First-principles data

Task: estimate the HSE06 result for antimony at the selenium position in MgSSe2Zn2 (#119) (1/10 substitution).
Answer: calculated largest energy gap near the Fermi level 1.267 eV, calculated energy separation between the highest filled and lowest empty states 1.267 eV, net magnetic moment of the simulation cell (spin only) 1 Bohr magnetons and largest local magnetic moment (spin contribution) 0.305 Bohr magnetons

Q: What does optPBE-vdW give for CsCuK4O2Se (#123)?
A: The calculated largest energy gap near the Fermi level is 1.062 eV and the calculated energy separation between the highest filled and lowest empty states is 1.062 eV.

Task: estimate the r2SCAN result for a neutral oxygen vacancy (3-fold site) in grattarolaite (Fe3O7P) (#160) (supercell of 33 atoms) (remark: not the ground state).
Answer: calculated largest energy gap near the Fermi level 0.607 eV and calculated energy separation between the highest filled and lowest empty states 0.000 eV

Task: estimate the HSE06 result for bismuth at the tin position in CdCu2S3SeSn (#8) (1/4 substitution) (remark: doubtful: a hybrid seldom loses a moment, so this one has probably kept a false state from its start).
Answer: calculated largest energy gap near the Fermi level 0.773 eV, calculated energy separation between the highest filled and lowest empty states 0.000 eV, net magnetic moment of the simulation cell (spin only) 0.000 Bohr magnetons and largest local magnetic moment (spin contribution) 0.000 Bohr magnetons